Computed values

At the DFT (r2SCAN) level, P substituting for S (site 1 of 2) in Y4CS3 (I4/mmm) (1 in 12) shows a density of states within about 0.4 eV of the Fermi level of 0.271 states/eV per atom.
According to DFT-PBEsol, Zr_Ti in trigonal As2 C2 Nb3 Ti1 (P3m1) (substitution level 1/4) has a substitution energy of 0.01 eV.
According to HSE12s, an orthorhombic Hf1 Mo1 N2(100) slab (Pnma) (t_film = 5.4 Å) has a computed band gap of 0.00 eV.
According to DFT (r2SCAN), In_Ge (site 4 of 4) in monoclinic Ge7 Sn5 (P2) (substitution level 1/14) has a substitution energy of 0.25 eV.
According to DFT-PBEsol, an orthorhombic O5 Ti1 V2(001) slab (Cmcm) (t_film = 9.7 Å) has a net magnetic moment of 0.50 μB per atom.
At the DFT (LDA) level, a monoclinic Au1 Ga1 S2(010) slab (Cc) (t_film = 16.8 Å) shows an electron affinity of 4.49 eV.
According to HSE03, tetragonal Cu4 Ru4 V1 (I4/mmm) (remark: doubtful: it includes the strain energy of another functional's geometry) has an energy of mixing from VRu8 and VCu8 in the I4/mmm structure of 142.7 meV/atom.
In the lab, In2S3 (β, I41/amd) shows a smallest direct gap of 2.0 eV (300 K, optical). According to TPSS, monoclinic In2S3 (indium(III) sulfide) (Cm) has a computed smallest direct gap of 1.767 eV.
According to hybrid DFT (HSE06), an orthorhombic Ga3 N2 P1(110) slab (Cmc21) (t_film = 10.2 Å) has an ionization potential of 6.29 eV.
At the mBEEF level, the (110) surface of Ba2SrSeO6 (Fm-3m) (5.9 Å film) (remark: doubtful: it includes the strain energy of another functional's geometry) shows a surface energy of 1.04 J/m².
At the DFT (LDA) level, orthorhombic Hf1 Nb1 Si6 Ti1 (Imm2) (remark: doubtful: it includes the strain energy of another functional's geometry) shows a formation energy of -0.46 eV per atom.
According to DFT (r2SCAN), Cu_Cd (site 5 of 7) in rhombohedral Cd7 Se6 Te1 (R3m) (substitution level 1/21) has a lattice constant a of 4.349 Å, a lattice constant c of 74.91 Å, a mean distance from the doped site to its 4 nearest neighbours of 2.449 Å and a change in volume per atom of -1.637 %.
At the DFT-PBEsol level, Fe_Ru (site 2 of 2) in rhombohedral Cu3 O6 Ru1 (R-3) (substitution level 1/4) shows a density of states within about 0.4 eV of the Fermi level of 0.610 states/eV per atom, a spin polarisation near the Fermi level of 1.50 %, a net spin moment of the cell of 3.211 μB and a largest spin moment on one atom of 1.873 μB.
At the r2SCAN+rVV10 level, a tetragonal Ga4 Mn1 Ru5(101) slab (P4/mmm) (t_film = 11.7 Å) (remark: doubtful) shows a work function of 4.14 eV.
At the DFT (r2SCAN) level, the (0001) surface of CrIr3 (P63/mmc) (6.4 Å film) (remark: doubtful) shows a mean distance to the nearest neighbour of 2.639 Å, a distance between the film's outermost nuclei of 4.284 Å and a shortest distance between two atoms of 2.631 Å.
According to DFT (r2SCAN), a tetragonal Rh2 Sc1 Si1(100) slab (I4/mmm) (t_film = 6.2 Å) has a density of states within about 0.2 eV of the Fermi level of 0.782 states/eV per atom.
According to hybrid DFT (HSE06), B_i⁰ in monoclinic B2 Ca3 Pt6 Si1 (C2/m) (36 atoms/cell) has a density of states within about 0.4 eV of the Fermi level of 0.263 states/eV per atom.
At the r2SCAN+D3(BJ) level, Cu_i⁰ in tetragonal Au1 C2 Rb1 (P4/mmm) (32 atoms/cell) (remark: doubtful) shows a net spin moment of the cell of 0.383 μB and a largest spin moment on one atom of 0.008 μB.
According to r2SCAN+SOC, tetragonal Cu1 Ir3 Zn4 (I4/mmm) has a density of states within about 0.4 eV of the Fermi level of 0.418 states/eV per atom.
According to DFT (r2SCAN), Se substituting for Cl (3-fold site) in Na2Mn3Cl8 (R-3m) (1 in 16) has a lattice constant a of 7.375 Å, a lattice constant c of 19.68 Å, a mean distance from the doped site to its 3 nearest neighbours of 2.540 Å and a change in volume per atom of -0.439 %.
At the hybrid DFT (HSE06) level, Sn_Si (4-fold site) in rhombohedral Co1 Ge2 Pd1 Si2 (R3m) (substitution level 1/8) shows a density of states within about 0.4 eV of the Fermi level of 0.217 states/eV per atom.
According to DFT-PBEsol, Al substituting for Ni in Ni3N (P6322) (1 in 18) has a substitution energy of -0.71 eV.
At the DFT (r2SCAN) level, a tetragonal Cd2 Se1 Te2 Zn1(100) slab (I-4m2) (t_film = 4.4 Å) shows an electron affinity of 3.39 eV.
At the HLE16 level, triclinic Bi1 Br4 Cl2 In1 Rb2 (P1) shows a mean electron effective mass of 0.59 electron masses.